Calculated properties

| compound | symmetry | system | functional | result |
|---|---|---|---|---|
| In3Se2S | #8 | -3% equibiaxial strain in (001) | SevenNet-0+D3(BJ) (machine-learned potential) | strain energy per atom 16.26 meV per atom; mean in-plane stress σ∥ (positive = tensile) -3.230 GPa |
| AlB3Sb4 | #215 | applied [001]–[110] shear of +4.5% | CHGNet 0.3.0 (machine-learned potential) | strain energy per atom 1.274 meV per atom; shear stress τ 0.577 GPa |